DFT results

1. tetragonal Nb2W in #139: SG4 density of states within about 0.2 eV of the Fermi energy 0.946 states/eV per atom, avg. Fermi velocity vF 5.461 10⁵ m/s
2. tetragonal LaCoSb2 in #129, (100) slab, 8.7 Å thick film: r2SCAN density of states within about 0.2 eV of the Fermi energy 0.394 states/eV per atom, spin polarization near the Fermi level 2.25 %, maximum local spin moment 1.289 μ_B
3. orthorhombic V3Cu in #65, (100) slab, 9.2 Å thick film: r2SCAN density of states within about 0.2 eV of the Fermi energy 0.989 states/eV per atom
4. rhombohedral VMo4 in #166, (0001) slab, 4.5 Å thick film: HSE06 density of states within about 0.2 eV of the Fermi energy 1.004 states/eV per atom
5. LaCo2AsN in Cmcm, (100) surface, 3.7 Å film: PBEsol density of states within about 0.2 eV of the Fermi energy 0.831 states/eV per atom, spin polarization near the Fermi level 4.49 %, maximum local spin moment 0.292 μ_B
6. orthorhombic La3SnSb2 in #71: PBEsol density of states within about 0.2 eV of the Fermi energy 0.560 states/eV per atom, modulus of rigidity (Hill average) 22.87 GPa, isotropic Young's modulus in the Voigt–Reuss–Hill (VRH) scheme 60.19 GPa, isotropic Poisson ratio (VRH) 0.316, aggregate compressional wave velocity VP 3.639 km/s, shear sound speed (polycrystalline) 1.887 km/s
7. monoclinic Cd4S3Se in #12, (010) slab, 5.8 Å thick film: r2SCAN density of states within about 0.2 eV of the Fermi energy 0.264 states/eV per atom
8. tetragonal TiPt3 in #139, (100) slab, 7.8 Å thick film: HSE06 density of states within about 0.2 eV of the Fermi energy 0.464 states/eV per atom
9. BaIrGa2 in P63/mmc, (10-10) surface, 7.4 Å film: r2SCAN density of states within about 0.2 eV of the Fermi energy 0.918 states/eV per atom
10. hexagonal Mg2PdAl in #194, (11-20) slab, 10.9 Å thick film: PBEsol density of states within about 0.2 eV of the Fermi energy 0.514 states/eV per atom
11. tetragonal YPtZnAl2 in #107, (100) slab, 12.2 Å thick film: LDA density of states within about 0.2 eV of the Fermi energy 0.694 states/eV per atom
12. orthorhombic Ag2In in #62, (010) slab, 8.4 Å thick film: LDA (remark: doubtful) density of states within about 0.2 eV of the Fermi energy 0.311 states/eV per atom
13. tetragonal Nb3MoRu2 in #123, (110) slab, 6.7 Å thick film: r2SCAN (remark: doubtful) density of states within about 0.2 eV of the Fermi energy 0.920 states/eV per atom
14. tetragonal TaNb4 in #87, (001) slab, 6.5 Å thick film: PBEsol density of states within about 0.2 eV of the Fermi energy 1.560 states/eV per atom
15. tetragonal MgZr3Co2 in #123: LDA density of states within about 0.2 eV of the Fermi energy 1.162 states/eV per atom, maximum local spin moment 0.000 μ_B
16. rhombohedral LaPt4CuGa2 in #166, (11-20) slab, 10.6 Å thick film: r2SCAN density of states within about 0.2 eV of the Fermi energy 0.409 states/eV per atom
17. hexagonal BaAgSi in #194, (11-20) slab, 8.7 Å thick film: LDA density of states within about 0.2 eV of the Fermi energy 0.943 states/eV per atom
18. tetragonal Hf2RuSi2 in #127, (100) slab, 18.8 Å thick film: r2SCAN+SOC density of states within about 0.2 eV of the Fermi energy 0.455 states/eV per atom
19. trigonal Mg7Pd2Ag in #156, (11-20) slab, 6.9 Å thick film: r2SCAN (remark: doubtful: the cell's symmetry or starting geometry may have kept it from a lower structure) density of states within about 0.2 eV of the Fermi energy 0.468 states/eV per atom
20. tetragonal YNi4As2 in #136, (001) slab, 5.6 Å thick film: r2SCAN density of states within about 0.2 eV of the Fermi energy 0.895 states/eV per atom
21. tetragonal PdNiSn4 in #123: HISS density of states within about 0.2 eV of the Fermi energy 0.318 states/eV per atom
22. trigonal Mg6PtAg2 in #164, (10-10) slab, 16.2 Å thick film: HSE06 (remark: doubtful: the cells may differ in a second way, such as a distortion that only some of them made, so their differences needn't come from the stated change) density of states within about 0.2 eV of the Fermi energy 0.345 states/eV per atom
23. orthorhombic V3W2Mo3 in #71, (100) slab, 4.6 Å thick film: PBEsol density of states within about 0.2 eV of the Fermi energy 1.254 states/eV per atom
24. Ru2IrSi3 in P4/mmm, (110) surface, 6.3 Å film: HSEsol (remark: doubtful) density of states within about 0.2 eV of the Fermi energy 0.236 states/eV per atom